Formula & Space group & System & Functional & Result \\
\hline
CaZn & Pm-3m & - & r2SCAN & density of states N(E) averaged over approximately E$_F$ ± 0.4 eV 0.639 states/eV per atom \\
Zr$_3$TiNb$_2$Ge$_4$ & Amm2, no. 38 & +6.75% shear strain between [001] and [010] & r2SCAN & ⟨d$_{NN}$⟩ 2.628 Å; smallest first-neighbour distance of zirconium 2.710 Å; longest Zr bond length in the first coordination shell 2.886 Å \\
CoPt$_{12}$Rh$_3$ & P4/mmm, no. 123 & - & PBEsol & density 19.41 g/cm^3; ⟨d$_{NN}$⟩ 2.719 Å; unit-cell edge length a 3.870 Å; c lattice constant 15.47 Å; average Rh-site bond length (12 nearest neighbors) 2.745 Å \\
BaAl$_2$ZrO$_6$ & P2$_1$/c, no. 14 & +2.4% biaxial strain in the (001) plane, other dimensions held & PBEsol & electron band mass 0.45 m₀ \\